Si, Sn at a substitutional site next to the N interstitial, charge 0, spin 1/2, about Cs symmetry, nucleus: Si with 4 Si at 2.29 to 2.36 Å, 2.29 Å from the atom with the most spin, mean of 2 alike by HSE06 hybrid DFT (remark: sensitive to the k-mesh; the isotropic part lacks core polarization) → ²⁹Si A-tensor principal component of least magnitude -12.2 MHz, ²⁹Si principal hyperfine coupling constant (intermediate in magnitude) -13.2 MHz, largest-magnitude principal value of the ²⁹Si hyperfine tensor -16.7 MHz